First-principles data

Q: What does r²SCAN+rVV10 give for a Sn-for-Zr substitution in GeO5SrZr [C2/c, monoclinic] (substituted fraction x = 1/4)?
A: The ΔE_sub is 5.35 eV.

Task: estimate the HSE result for LiCrSe2 [P-3m1].
Answer: theoretical bandgap energy 1.42 eV

Task: estimate the GGA-PBEsol result for a Mg4NiRh(110) slab [P4/mmm, tetragonal] (film thickness 8.8 Å) (remark: doubtful).
Answer: DOS within ~0.2 eV of EF 0.500 states/eV per atom

Task: estimate the GGA-PBEsol result for an O-for-N substitution (site 4 of 6) in N6TiVW4 [Pm, monoclinic] (substituted fraction x = 1/12).
Answer: ΔE_sub 0.02 eV

Task: estimate the GGA-PBEsol result for a (0001) surface slab of In3Rh2 (thickness of about 11 Å, with substitution of the outermost In by Ga).
Answer: average distance from each atom to its closest neighbor 2.620 Å, geometric thickness (center to center of the outermost atoms) 8.756 Å and nearest-neighbour separation between a substitutional atom and the host film 2.487 Å

Task: estimate the rev-vdW-DF2 result for a Cu2IrSc4Zn(10-10) slab [R-3m, rhombohedral] (film thickness 4.0 Å) (remark: doubtful: it includes the strain energy of another functional's geometry).
Answer: surface energy γ 1.64 J/m2

Q: What does WC give for a CoLaSi3(100) slab [I4mm, tetragonal] (film thickness 8.3 Å) (remark: doubtful: it includes the strain energy of another functional's geometry)?
A: The surface energy γ is 1.48 J/m2.

Q: What does mBEEF give for Sn3U [P4/mmm, tetragonal]?
A: The DOS within ~0.4 eV of EF is 1.435 states/eV per atom and the largest on-site spin moment is 2.325 Bohr magnetons.